crystal, system, functional, remark, result
[Ag(CH2N5)(H2O)](aq), "linear, singlet, ligand bound by 1 ring N; ligand, in any protonation state: 5-aminotetrazolate", ωB97M-V/SMD//B3LYP-D4 with no outer waters, -, Ag IAO atomic charge 0.70 e; intrinsic atomic orbital charge on the 5-aminotetrazolate ligand -0.80 e; q_IAO(H2O ligand) 0.10 e; highest IAO charge on any H atom 0.440 e
aqueous [Ag(C6H4N3)(H2O)], "linear, singlet, ligand bound by 1 ring N; ligand, in any protonation state: benzotriazole", ωB97M-V/SMD//B3LYP-D4 with no outer waters, -, Ag IAO atomic charge 0.69 e; intrinsic atomic orbital charge on the benzotriazole ligand -0.80 e; q_IAO(H2O ligand) 0.10 e; highest IAO charge on any H atom 0.440 e
[AgI3]²⁻(aq), "trigonal planar, singlet", ωB97M-V/SMD//B3LYP-D4 with no outer waters, -, Ag IAO atomic charge 0.48 e; IAO charge per coordinated I (avg.) -0.83 e
[Ag(H2O)5]⁺(aq), "trigonal-bipyramidal coordination, total spin 0", ωB97M-V/SMD//B3LYP-D4 with no outer waters, a structure keeps a stray imaginary mode, Ag IAO atomic charge 0.76 e; mean q_IAO per H₂O ligand 0.05 e; highest IAO charge on any H atom 0.422 e
[Ag(NH3)3]⁺(aq), "distorted T-shaped, singlet", ωB97M-V/SMD//B3LYP-D4 with no outer waters, -, Ag IAO atomic charge 0.67 e; mean charge on an ammine (NH3) ligand from intrinsic atomic orbital analysis 0.11 e; highest IAO charge on any H atom 0.333 e